Computed values

HSE gives tetragonal Ruddlesden-Popper Sr3Hf2O7 (under an applied pressure of 10 GPa) a calculated band gap of 5.26 eV.